Calculated properties

We ran SevenNet-0 (machine-learned potential) on the (100) surface of Mg3Zn2O5 (C2/m) (12.9 Å film) and found that its surface energy is 2.25 J m-2.

When the (010) surface of In3PAsSb (Imm2) (6.6 Å film) is calculated with TPSS (remark: doubtful: it includes the strain energy of another functional's geometry), the surface energy is 0.44 J m-2.

When a (110)-oriented L10 PtNi surface (11.4 Å film) is calculated with EAM (force field), the surface energy is 2.48 J m-2.

When a (112̄0)-oriented 1T-PtTe₂ surface (10.1 Å film) is calculated with GGA-PBEsol, the surface energy is 0.87 J m-2.

When a (010)-oriented PtCoTi₂Si₂ surface (P2₁/m) (5.6 Å film) is calculated with MACE-MPA-0 (machine-learned potential), the surface energy is 2.38 J m-2.

When the (11-20) surface of SnSiC2 (P3m1) (8.4 Å film) is calculated with GGA-PBEsol (remark: doubtful: it includes the strain energy of another functional's geometry), the surface energy is 1.85 J m-2.

We ran GGA-PBE on a (111)-oriented vacancy-ordered double perovskite Cs₂TeCl₆ surface (18.1 Å film) and found that its surface energy is 0.06 J m-2.

When the (11-20) surface of PtIr (R-3m) (8.2 Å film) is calculated with GGA-PBEsol, the surface energy is 2.68 J m-2.

When a (112̄0)-oriented CdPbS₂ surface (R3̄m) (4.0 Å film) is calculated with GGA-PBEsol, the surface energy is 0.27 J m-2.

We ran EAM (force field) on the (311) surface of Ru (Fm-3m) (6.9 Å film) and found that its surface energy is 2.95 J m-2.

We ran PBEsol+D3(BJ) on a (010)-oriented Si₂N₂O surface (Cmc2₁) (8.3 Å film) (remark: doubtful: it includes the strain energy of another functional's geometry) and found that its surface energy is 2.55 J m-2.

When the (010) surface of WMo2 (Fmmm) (4.4 Å film) is calculated with DFT-LDA (remark: doubtful: it includes the strain energy of another functional's geometry), the surface energy is 3.21 J m-2.

We ran PW91 on a (010)-oriented Sc₂Se₃ surface (Pnma) (7.6 Å film) (remark: doubtful: it includes the strain energy of another functional's geometry) and found that its surface energy is 0.33 J m-2.

When the (110) surface of Hf2RuNi (Fm-3m) (6.8 Å film) is calculated with SevenNet-l3i5 (machine-learned potential), the surface energy is 1.20 J m-2.

We ran GGA-PBE on a (111)-oriented L12 Co₃Ta surface (6.2 Å film) (remark: doubtful: it includes the strain energy of another functional's geometry) and found that its surface energy is 2.75 J m-2.

We ran PET-MAD-S 1.6 (machine-learned potential) on a (010)-oriented marcasite-type RuSb₂ surface (6.7 Å film) and found that its surface energy is 1.20 J m-2.